Computed values

InAl$_{3}$P$_{2}$Sb$_{2}$ (Cmm2), Si substitutional on Sb, sublattice concentration 1/8
functional: PET-OMAD-S+D3(BJ) (machine-learned potential)
ΔE$_{sub}$: 0.74 eV

RbKAu2 (Amm2)
functional: r2SCAN
electron effective mass m*: 0.23 m_0

Sc$_{2}$PBi (R$\bar{3}$m)
functional: PET-OMAD-S (machine-learned potential)
c$_{44}$: 49.49 GPa
Hill-averaged Poisson ratio: 0.343
speed of sound (longitudinal, polycrystalline): 4.253 km/s
polycrystalline transverse sound velocity: 2.079 km/s
Θ$_{D}$ (elastic): 249.2 K

RhTeBr (P3m1), Pd substitutional on Rh, sublattice concentration 1/9
functional: r²SCAN+rVV10
lattice parameter a: 3.744 angstrom
c-axis lattice parameter: 6.192 angstrom
⟨d$_{NN}$⟩ (dopant site, 6-fold coordination): 2.685 angstrom
ΔV$_{atom}$/V$_{atom}$: -0.576 %

intermetallic LaGa$_{4}$Al (110) (Cmcm), 12.9 Å thick film
functional: r²SCAN+SOC
remark: doubtful
density of states N(E) averaged over approximately E$_{F}$ ± 0.2 eV: 0.338 states/eV per atom

Ni$_{3}$Sb (nickel antimonide) (Pm$\bar{3}$m), (111) surface, 4.2 Å thick film
functional: LDA
remark: doubtful: the average over energy may be far from the value at the Fermi level itself, and can even change the other way
density of states N(E) averaged over approximately E$_{F}$ ± 0.2 eV: 1.191 states/eV per atom

LaSc3Co4Ge2Si2 (I4mm)
functional: r2SCAN
formation enthalpy: -0.63 eV atom⁻¹

Sc$_{4}$HfN$_{4}$ (scandium hafnium nitride) (I4/m)
functional: PET-OMat-S (machine-learned potential)
volume: 12.9 Å³ per atom

CaC$_{4}$O$_{4}$ (I4$_{1}$/amd)
functional: HISS
theoretical band-gap energy: 6.31 eV

TlAg$_{3}$Al$_{2}$F$_{10}$ (thallium silver aluminum fluoride) (Pmm2)
functional: HSE06
theoretical band-gap energy: 4.00 eV

Cs$_{3}$RbSr$_{4}$Sb$_{4}$ (cesium rubidium strontium antimonide) (I4mm)
functional: PET-OMAD-S (machine-learned potential)
shear modulus (VRH average): 6.43 GPa
Young's modulus (Voigt–Reuss–Hill average): 16.99 GPa
Γ-point frequency of the computational cell's topmost phonon branch: 148.2 1/cm
alloy formation enthalpy from the P4/nmm parent compounds RbSrSb and CsSrSb: 0.546 meV atom⁻¹
Hill-averaged Poisson ratio: 0.321
speed of sound (longitudinal, polycrystalline): 2.469 km/s

intermetallic IrSn$_{4}$ (C2/m), neutral H at an interstitial site, 30-atom simulation cell, Ir-rich chemical potentials
functional: r²SCAN+SOC
remark: doubtful: it includes the strain energy of another functional's geometry
formation enthalpy: 0.59 eV